Formula  Symmetry  System  Method  Remark  Result
In4GaP4Bi  Imm2  -  GGA-PBEsol  -  mean density of states in a window of roughly ±0.2 eV centred on E_F 0.081 states/eV per atom
strontium pernitride  I4/mmm  -  MS-B86bl  -  mean density of states in a window of roughly ±0.2 eV centred on E_F 0.522 states/eV per atom; average band velocity magnitude at E_F 4.997 10⁵ m/s
MoTiSeTe3  P3m1  -  r2SCAN+rVV10  -  mean density of states in a window of roughly ±0.2 eV centred on E_F 0.223 states/eV per atom
AlNi6Si  P4/mmm  -  LDA  -  mean density of states in a window of roughly ±0.2 eV centred on E_F 0.997 states/eV per atom; highest spin moment of any atom 0.002 μ_B
Cu3AgIr  Cm  +3.6% equibiaxial strain in (001)  HSE  -  mean density of states in a window of roughly ±0.2 eV centred on E_F 0.424 states/eV per atom; strain energy per atom 31.49 meV/atom; average of the two in-plane principal stresses (tension taken as positive) 9.427 GPa
AlOsMn  P4/nmm  +2% [100] uniaxial strain, lateral dimensions fixed  HLE17  -  mean density of states in a window of roughly ±0.2 eV centred on E_F 1.008 states/eV per atom
VZr2C3  I4/mmm  -  WC  -  mean density of states in a window of roughly ±0.2 eV centred on E_F 0.408 states/eV per atom
VZr2S2Se4  P3m1  -  r2SCAN+D3(BJ)  -  mean density of states in a window of roughly ±0.2 eV centred on E_F 0.249 states/eV per atom; spin polarisation in the vicinity of the Fermi level 71.65 %; highest spin moment of any atom 1.434 μ_B
Mo5Ti3  Im-3m  -  HSE  -  mean density of states in a window of roughly ±0.2 eV centred on E_F 1.192 states/eV per atom
Ni3NbSi4  R3  -  LDA  -  mean density of states in a window of roughly ±0.2 eV centred on E_F 0.507 states/eV per atom
IrRu4MoNb2  P4/mmm  -  r²SCAN  -  mean density of states in a window of roughly ±0.2 eV centred on E_F 1.019 states/eV per atom
Sn2S3  C2/m  -  SCAN  -  mean density of states in a window of roughly ±0.2 eV centred on E_F 0.221 states/eV per atom
RhSrSi6  P4/mmm  same cell size and shape as SrRhAl6  r2SCAN+SOC  doubtful: a control may not isolate what it is meant to, or may not be quite as described  mean density of states in a window of roughly ±0.2 eV centred on E_F 0.282 states/eV per atom
Cr2SrC2  I4/mmm  +1% equibiaxial strain in (001)  vdW-DF-cx  -  mean density of states in a window of roughly ±0.2 eV centred on E_F 0.893 states/eV per atom; highest spin moment of any atom 0.000 μ_B; strain energy per atom 1.146 meV/atom; average of the two in-plane principal stresses (tension taken as positive) 1.698 GPa
Pd3W  I4/mmm  -  SCAN  -  mean density of states in a window of roughly ±0.2 eV centred on E_F 0.587 states/eV per atom; average band velocity magnitude at E_F 4.357 10⁵ m/s
AuHf5  Cmmm  -  GGA-PBEsol  -  mean density of states in a window of roughly ±0.2 eV centred on E_F 1.175 states/eV per atom; Voigt–Reuss–Hill shear modulus 36.43 GPa; VRH Young's modulus 99.50 GPa; Poisson's ratio ν_H in the Hill approximation 0.366; aggregate compressional wave velocity V_P 3.413 km/s; transverse acoustic velocity v_T in polycrystalline form 1.571 km/s
AlMoNbTi  P4mm  -  WC  -  mean density of states in a window of roughly ±0.2 eV centred on E_F 0.501 states/eV per atom; average band velocity magnitude at E_F 2.941 10⁵ m/s
TaNiGa  I4mm  -  r2SCAN+rVV10  -  mean density of states in a window of roughly ±0.2 eV centred on E_F 0.478 states/eV per atom; average band velocity magnitude at E_F 5.045 10⁵ m/s; intraband plasma frequency ω_p (isotropic average) 5.079 eV; ab-plane unscreened plasma frequency 5.011 eV; c-axis Drude plasma frequency 5.213 eV; directionally averaged resistivity–mean free path product 10.69 10⁻¹⁶ Ω m²
RuMoVTi  F-43m  -  LDA  -  mean density of states in a window of roughly ±0.2 eV centred on E_F 0.719 states/eV per atom; average band velocity magnitude at E_F 4.343 10⁵ m/s
CuGeAsTe  R3m  -  r2SCAN+D3(BJ)-ATM  -  mean density of states in a window of roughly ±0.2 eV centred on E_F 0.261 states/eV per atom; average band velocity magnitude at E_F 4.468 10⁵ m/s
fluorite-type In2Au  -  -  HISS  -  mean density of states in a window of roughly ±0.2 eV centred on E_F 0.287 states/eV per atom; average band velocity magnitude at E_F 14.21 10⁵ m/s
TlTi2  I4/mmm  -  r²SCAN  -  mean density of states in a window of roughly ±0.2 eV centred on E_F 0.765 states/eV per atom; average band velocity magnitude at E_F 3.008 10⁵ m/s
Gd2B  R-3m  -  HSE  -  mean density of states in a window of roughly ±0.2 eV centred on E_F 0.467 states/eV per atom; spin polarisation in the vicinity of the Fermi level -13.73 %; highest spin moment of any atom 7.181 μ_B
CaMnAs  P4/nmm  -  rVV10  -  mean density of states in a window of roughly ±0.2 eV centred on E_F 0.398 states/eV per atom; spin polarisation in the vicinity of the Fermi level 25.19 %; Voigt–Reuss–Hill shear modulus 44.25 GPa; VRH Young's modulus 107.8 GPa; c11 134.2 GPa; c12 63.02 GPa
Ti2FeH2  I4/mmm  -  GGA-PBEsol  -  mean density of states in a window of roughly ±0.2 eV centred on E_F 0.275 states/eV per atom; Voigt–Reuss–Hill shear modulus 84.65 GPa; VRH Young's modulus 219.7 GPa; c11 358.3 GPa; c12 70.86 GPa; c13 116.3 GPa
Y4Lu  I4/m  same cell size and shape as LaY4  rVV10  -  mean density of states in a window of roughly ±0.2 eV centred on E_F 1.789 states/eV per atom
orthorhombic ruthenium diboride  -  -  optB86b-vdW  -  mean density of states in a window of roughly ±0.2 eV centred on E_F 0.219 states/eV per atom
Zn2YGe  P4/mmm  +2.4% equibiaxial strain in (001)  SCAN+rVV10  -  mean density of states in a window of roughly ±0.2 eV centred on E_F 0.273 states/eV per atom; average band velocity magnitude at E_F 9.554 10⁵ m/s; strain energy per atom 11.08 meV/atom; average of the two in-plane principal stresses (tension taken as positive) 4.194 GPa
Rh2MgBaN2  P4/mmm  -  r²SCAN  -  mean density of states in a window of roughly ±0.2 eV centred on E_F 0.353 states/eV per atom; Voigt–Reuss–Hill shear modulus 36.32 GPa; VRH Young's modulus 96.94 GPa; c11 121.9 GPa; c12 36.06 GPa; c13 44.16 GPa
Y2B  R-3m  -  LDA  -  mean density of states in a window of roughly ±0.2 eV centred on E_F 1.709 states/eV per atom; average band velocity magnitude at E_F 1.867 10⁵ m/s
Sn2ZrSe4Te2  P3m1  +0.75% equibiaxial strain in (0001)  LDA  -  mean density of states in a window of roughly ±0.2 eV centred on E_F 0.190 states/eV per atom; strain energy per atom 0.968 meV/atom; average of the two in-plane principal stresses (tension taken as positive) 0.756 GPa
AuPt5  P-62m  -  HSE  -  mean density of states in a window of roughly ±0.2 eV centred on E_F 1.216 states/eV per atom